Pt<sub>7</sub>Mg<sub>3</sub>, (100) slab, parent-cubic {110} orientation, thickness of about 14 Å, with replacement of the outermost magnesium by cadmium | DFT-PBEsol | mean distance to the nearest neighbour 2.696 Å | height between the outermost atoms 12.85 Å | distance from a replaced site to the nearest atom of the rest of the film 2.789 Å
OsMgO<sub>4</sub>, (010) slab, ~13 Å thick ({110} of the parent tetragonal lattice), outermost O replaced by S | DFT-PBEsol | mean distance to the nearest neighbour 1.939 Å | height between the outermost atoms 13.61 Å | distance from a replaced site to the nearest atom of the rest of the film 2.277 Å
Ga<sub>3</sub>RhY<sub>2</sub>(10-10) surface [P6<sub>3</sub>/mmc], 14.2 Å thick film | DFT-r2SCAN | mean distance to the nearest neighbour 2.770 Å | distance between the film's outermost nuclei 12.90 Å | shortest distance between two atoms 2.600 Å
CuLi<sub>4</sub>NCl<sub>2</sub>(100) surface [Immm], 5.4 Å thick film | DFT-r2SCAN | mean distance to the nearest neighbour 2.053 Å | distance between the film's outermost nuclei 3.614 Å | shortest distance between two atoms 1.776 Å